Compound, Symmetry, System, Method, Result
tetragonal MoNi12Zn3, "P4/mmm, no. 123", -, r2SCAN meta-GGA, volumetric mass density 9.28 g/cm³; energy relative to the most stable decomposition products 12 meV atom⁻¹; E_coh 4.22 eV per atom; density of states at the Fermi level 0.61 per eV per atom
orthorhombic FeCoGa6, "Cmmm, no. 65", -, r2SCAN meta-GGA, maximum local magnetic moment 0.81 μ_B; saturation magnetic polarisation Js 0.09 T; abs(P(EF)) 77 %; E(lowest non-FM order) − E(FM) 22 meV per magnetic atom
Ruddlesden-Popper Sr3Fe2O6, "I4/mmm, no. 139", (101) facet, r2SCAN+U, surface formation energy 0.91 J/m^2
trigonal Zr2TaWC3N, "P3m1, no. 156", -, r2SCAN meta-GGA, net magnetic moment μ 0.00 μ_B/atom
hexagonal BaGa4O7, "P6_3/m, no. 176", -, HSE06 hybrid DFT, computed direct band gap 4.95 eV
MgAl2Si10O24, P1, -, r2SCAN meta-GGA, bulk modulus K 33 GPa
Ac2PtSn6, Cmmm, -, r2SCAN meta-GGA, formation energy per atom -0.61 eV per atom
tetragonal BaGeB2O6, "I4/m, no. 87", -, r2SCAN+rVV10, volumetric mass density 4.84 g/cm³; energy relative to the most stable decomposition products 89 meV atom⁻¹; E_coh 6.12 eV per atom